Computed values

* Al1 Sc1 [Pm-3m], Re impurity, Δμ_i ≤ 0 and vacancy E_f ≥ 0 as the only bounds on the rich limits, no limits from other compounds: optB86b-vdW on r2SCAN geometries (remark: the same calculation in r2SCAN missed its lab check; this route is in doubt) equilibrium activation energy Q for diffusion via Sc vacancies in the Sc-rich limit, measured from its lowest-energy site 5.20 eV, activation energy for Sc-vacancy-mediated diffusion at equilibrium under Al-rich conditions, referenced to the most stable site 2.34 eV